1. C13H11CuN3O5S (#1): r2SCAN+rVV10 shifted to the HSE06 gap RI (long-wavelength limit) 1.77, ion-clamped dielectric constant 3.12, real part of the complex refractive index at 589 nm 1.81, Δn (long-wavelength limit) 0.260, Δn(589 nm) 0.293, νd 23
2. Ce1 Ge1 Na2 Se4 (#10): r2SCAN+rVV10 shifted to the HSE06 gap RI (long-wavelength limit) 2.93, ion-clamped dielectric constant 8.57, real part of the complex refractive index at 589 nm 3.20, Δn (long-wavelength limit) 0.541, Δn(589 nm) 0.550, photon energy at which the direct absorption coefficient reaches 1 μm⁻¹ 1.12 eV